Crystal  Space group  Case  Method  Remark  γ$_{surf}$ [J/m²]
Pt$_{2}$Ni$_{3}$ (001)  C2/m, no. 12  8.3 Å thick layer  DFT (PBEsol)  -  2.5
MnP-type NiGe (100)  -  5.4 Å thick layer  SevenNet-l3i5 (machine-learned potential)  -  1.1
InGaSbAs  P3m1  (11-20) surface, 4.2 Å film  DFT-LDA  -  0.4
HfZrNbN$_{3}$ (110)  I4mm, no. 107  6.7 Å thick layer  PW91  doubtful: it includes the strain energy of another functional's geometry  1.4
B2 CsI (110)  -  6.4 Å thick layer  DFT-LDA  doubtful: it includes the strain energy of another functional's geometry  0.2
BiS2  C2/m  (001) surface, 13.2 Å film  PET-OMat-S (machine-learned potential)  -  0.1
AlN  F-43m  (110) surface, 4.6 Å film  r2SCAN+rVV10  -  2.8
CrTaO4  Cmmm  (100) surface, 12.9 Å film  PET-OMat-S (machine-learned potential)  -  1.8